Calculated properties

Crystal	Method	Interface distance d_int [angstrom]
Sc(0001)/LiCl(001) (rock salt type)	r²SCAN+rVV10	2.34
CuAu(101) on La-ended La2SiO5(010) (X1 oxyorthosilicate structure)	r²SCAN+rVV10	2.38
W(110)/MgTiO3(0001) (ilmenite type)	r²SCAN+rVV10	1.93
Pt(001)/TiO2(100) (rutile structure)	r²SCAN+rVV10	1.53
TiN(001)/LaScO3(010) (orthorhombic perovskite type)	r²SCAN+rVV10	2.15
Pd(001) on SiO2(0001) (quartz structure)	r²SCAN+rVV10	2.88
Au(111)/TiO2-terminated SrTiO3(001) (cubic perovskite type)	r²SCAN+rVV10	2.54
Cu(001)/AlF3(11−20) (rhombohedral trifluoride type)	r²SCAN+rVV10	2.40
Ag(001)/BiOCl(001) (matlockite type)	r²SCAN+rVV10	2.74
Pd(111)/LaAlO3(10−10) (rhombohedral perovskite type)	r²SCAN+rVV10	1.69
Nb(110)/ZrO2(001) (baddeleyite structure)	r²SCAN+rVV10	1.42
Pd(001)/Nb2O5(111) (B-type pentoxide type)	r²SCAN+rVV10	1.69
Ta(110)/NaTaO3(120) (orthorhombic perovskite type)	r²SCAN+rVV10	1.26
Pb(111) on La-ended La2SiO5(010) (X1 oxyorthosilicate structure)	r²SCAN+rVV10	2.89
Zn(0001) on SiO2(110) (rutile structure)	r²SCAN+rVV10	2.57
Pd(001)/LiTaO3(11−20) (lithium niobate type)	r²SCAN+rVV10	1.78
Ag(111)/ZnWO4(010) (wolframite type)	r²SCAN+rVV10	2.46
Cu(111)/Nb2O5(111) (B-type pentoxide type)	r²SCAN+rVV10	1.64
Pt(001)/AlF3(01−12) (rhombohedral trifluoride type)	r²SCAN+rVV10	2.36
Pd(111) on La2O3(0001) (A-type sesquioxide structure)	r²SCAN+rVV10	2.23
Ag(111)/HfO2(001) (tetragonal zirconia structure)	r²SCAN+rVV10	2.41
Al(111)/Mg-terminated KMgF3(001) (cubic perovskite type)	r²SCAN+rVV10	2.45
Na(110)/ZrO2(−111) (baddeleyite structure)	r²SCAN+rVV10	1.65
Ru(0001)/Hf-terminated SrHfO3(010) (orthorhombic perovskite type)	r²SCAN+rVV10	2.09
Cu(111)/Sr-terminated SrHfO3(101) (orthorhombic perovskite type)	r²SCAN+rVV10	2.43
Pt(001)/ZrO2(001) (baddeleyite structure)	r²SCAN+rVV10	1.51
Pt(111) on TeO2(101) (paratellurite structure)	r²SCAN+rVV10	2.11
Pd(001)/ZnGa2O4(001) (spinel type)	r²SCAN+rVV10	1.54
CuPd(110) on La2O3(0001) (A-type sesquioxide structure)	r²SCAN+rVV10	1.96
Cu(111)/Ti-terminated CaTiO3(010) (orthorhombic perovskite type)	r²SCAN+rVV10	1.93
Au(001) on CaTiO3(001) (orthorhombic perovskite structure)	r²SCAN+rVV10	2.22
Au(111)/MoO3(100) (molybdite type)	r²SCAN+rVV10	2.65